crystal & space group & case & functional & result \\
\hline
4H-SiC & P63mc, hexagonal & defect pair of Be at the Si position and Ge at the Si position, 4H polytype, charge -1, spin 1/2, on the hexagonal site of Si and the hexagonal site of Si, about C1 symmetry, nucleus: C with 3 Si at 1.85 to 1.86 Å, with the most spin & DD-PBE0 on HSE06 geometries & isotropic ¹³C hyperfine coupling a 63.9 MHz; axial ¹³C hyperfine coupling b (A∥ = a + 2b) 47.5 MHz; net spin on the atom (in its Voronoi cell) 0.507 electrons \\
C & Fd-3m, cubic & defect pair of S on a lattice site and H at an interstitial site, charge 0, spin 1/2, about Cs symmetry, nucleus: C with 4 C at 1.52 to 1.57 Å, 2.48 Å from the atom with the most spin, mean of 2 alike & hybrid DFT (HSE06) & isotropic ¹³C hyperfine coupling a 62.7 MHz; axial ¹³C hyperfine coupling b (A∥ = a + 2b) 1.13 MHz; net spin on the atom (in its Voronoi cell) 0.028 electrons; net s spin on the atom (in its PAW sphere) 0.008 electrons; net p spin on the atom (in its PAW sphere) 0.003 electrons \\